Simulation summary

* monoclinic ReTa2S5Se (space group Cm), neutral native sulfur interstitial (S(i)), 36 atoms per supercell: HSE06+D3(BJ) DOS within ~0.4 eV of E_F 0.227 states/eV per atom
* Ru2RhPt (space group P4mm), neutral Pt-on-Rh antisite, 32-atom cell: vdW-DF-cx DOS within ~0.4 eV of E_F 1.074 states/eV per atom
* Hf2NbSnS8 (space group P2/m): r2SCAN+SOC DOS within ~0.4 eV of E_F 0.269 states/eV per atom
* Nb3Au2 (space group I4/mmm), V substituting for Nb (next to 2 Au and 12 Nb), 1 in 15: rev-vdW-DF2 DOS within ~0.4 eV of E_F 0.683 states/eV per atom
* tetragonal Zn2TiMg (space group P4/mmm), neutral titanium antisite on the zinc site (TiZn), 32 atoms per supercell: r2SCAN DOS within ~0.4 eV of E_F 0.625 states/eV per atom
* fluorite-type PtSn2 (space group Fm-3m), Au substituting for Sn, 1 in 16: PBEsol DOS within ~0.4 eV of E_F 0.344 states/eV per atom
* trigonal Ni5Pd7Co2 (space group P3m1): HSE06 (remark: doubtful: the cell isn't fully relaxed) DOS within ~0.4 eV of E_F 0.532 states/eV per atom, spin polarization P close to the Fermi level -52.48 %, largest atomic spin magnetic moment 2.149 Bohr magnetons
* orthorhombic WTa5 (space group Cmmm), neutral tantalum vacancy (VTa) (next to 12 Ta and 2 W), 24 atoms per supercell: r2SCAN DOS within ~0.4 eV of E_F 1.036 states/eV per atom
* AlB2-type ZrB2 (space group P6/mmm), Sb substituting for Zr, 1 in 8: r2SCAN+SOC DOS within ~0.4 eV of E_F 0.162 states/eV per atom
* orthorhombic ReTa3Se8 (space group Imm2): r2SCAN DOS within ~0.4 eV of E_F 0.365 states/eV per atom
* CrB-type tantalum monoboride: HISS+SOC DOS within ~0.4 eV of E_F 0.150 states/eV per atom
* monoclinic Al2GaB2P2N3 (space group Cm): TM DOS within ~0.4 eV of E_F 0.052 states/eV per atom
* monoclinic Ge2Si3C2 (space group Cm), neutral carbon antisite on the germanium site (CGe) (site 1 of 4), 42 atoms per supercell: GFN1-xTB (tight binding) DOS within ~0.4 eV of E_F 0.135 states/eV per atom
* tetragonal Ag4Au5 (space group I4/mmm), copper substituting for gold (CuAu) (next to 4 Ag and 8 Au), 1-in-15 replacement: LDA DOS within ~0.4 eV of E_F 0.282 states/eV per atom
* IrO2 (space group Pa-3), Se substituting for Ir, 25% Se: PBEsol DOS within ~0.4 eV of E_F 0.550 states/eV per atom
* Ca3Ag2Zn (space group Cmmm), neutral Ag vacancy, 24-atom cell: PBEsol DOS within ~0.4 eV of E_F 0.720 states/eV per atom
* hexagonal W2Ta (space group P63/mmc): vdW-DF-cx DOS within ~0.4 eV of E_F 0.836 states/eV per atom
* tetragonal HfCoFeSi2 (space group I-4m2), neutral iron vacancy (VFe), 25 atoms per supercell: r2SCAN DOS within ~0.4 eV of E_F 0.491 states/eV per atom
* Sc3Hf2ZrIr6 (space group Cmmm): M11-L DOS within ~0.4 eV of E_F 0.444 states/eV per atom
* tetragonal Ni4SrSbAs2 (space group P4/mmm), neutral arsenic antisite on the nickel site (AsNi), 32 atoms per supercell: HSE06 DOS within ~0.4 eV of E_F 0.397 states/eV per atom
* orthorhombic NiRuMoW (space group Pmmm), neutral nickel antisite on the tungsten site (NiW), 32 atoms per supercell: r2SCAN+rVV10 DOS within ~0.4 eV of E_F 0.669 states/eV per atom
* monoclinic PdPt7Ge3Si5 (space group Pm), neutral silicon vacancy (VSi) (site 4 of 5), 32 atoms per supercell: MS-PBEl DOS within ~0.4 eV of E_F 0.233 states/eV per atom
* W3Mo3Ru7 (space group R3m): HSE06 DOS within ~0.4 eV of E_F 0.775 states/eV per atom
* monoclinic Au2Rh7La3 (space group C2/m), neutral gold vacancy (VAu), 36 atoms per supercell: HSE06 DOS within ~0.4 eV of E_F 0.517 states/eV per atom
* trigonal AlCo2Si2 (space group P-3m1): r2SCAN-L DOS within ~0.4 eV of E_F 0.339 states/eV per atom
* CaPdCuZn (space group R3m), La substituting for Ca, 1 in 8: r2SCAN+SOC DOS within ~0.4 eV of E_F 0.402 states/eV per atom
* orthorhombic Ge8SiC (space group Imm2), arsenic substituting for silicon (AsSi), 1-in-5 replacement: HSE06 DOS within ~0.4 eV of E_F 0.099 states/eV per atom
* hexagonal Ti4PbZnN2 (space group P-6m2), oxygen substituting for nitrogen (ON), 12.5% O-doped: LDA DOS within ~0.4 eV of E_F 0.567 states/eV per atom
* tetragonal Ga4Zn3AgY2 (space group P-4m2): r2SCAN+D3(BJ) DOS within ~0.4 eV of E_F 0.318 states/eV per atom
* tetragonal Co3Ti5 (space group P4/mmm), tungsten substituting for titanium (WTi) (site 1 of 3), 1-in-20 replacement: BLYP DOS within ~0.4 eV of E_F 1.055 states/eV per atom, spin polarization P close to the Fermi level 1.65 %, largest atomic spin magnetic moment 0.455 Bohr magnetons
* RhCuAl2 (space group Fm-3m), Sn substituting for Al, 1 in 16: r2SCAN DOS within ~0.4 eV of E_F 0.353 states/eV per atom
* cubic ordered Ba0.75Sr0.25Au (space group Im-3m), neutral native strontium interstitial (Sr(i)), 32 atoms per supercell: PBEsol DOS within ~0.4 eV of E_F 0.685 states/eV per atom